First-principles data

## HfGeO4 in I41/amd
PET-OMat-S (machine-learned potential) results
second-order elastic constant C$_{44}$: 87.41 GPa
polycrystalline Poisson's ratio ν (Hill average): 0.311
longitudinal wave velocity of the polycrystalline aggregate: 6.561 km/s
polycrystalline shear wave velocity: 3.435 km/s
θ$_D$ from elastic constants: 502.0 K

## ordered NaTaSe$_{0.5}$S$_{1.5}$ in P3m1
SCAN+rVV10 results
harmonic average of the effective mass of holes over crystal directions: 0.622 mₑ